Computed values

According to TASK, near-interface In vacancy in Al2O3/In0.5Ga0.5As(110) (2.6 Å deep in In0.5Ga0.5As at the lower interface 2, In0.5Ga0.5As(110)/Al2O3, 4 As neighbours) (remark: one site in one model; one charge is only metastable; includes a wider rearrangement of the stack; the carrier is trapped on other atoms nearby; the defect moves or rebonds away from this site; not converged with the cell's size; an unsure charge correction; the same calculation in HSE06 missed its lab check) has a trap energy E_T − E_V for the -1/-2 transition, with respect to the In0.5Ga0.5As valence band of 1.06 eV.